{"compound": "Ta at the Σ13 (431)[-111] symmetric tilt grain boundary in bcc Mo", "system": "0.99 solute atoms per nm²", "method": "DFT-PBEsol", "remark": "the same calculation in r2SCAN missed its lab check", "segregation energy at the most stable site, relative to the most stable site in bulk Mo (negative = bound) [eV]": -0.21}